Simulation summary

r²SCAN run on WZ AsGa finished: highest phonon frequency at q = 0 for the cell used in the calculation = 267.1 cm-1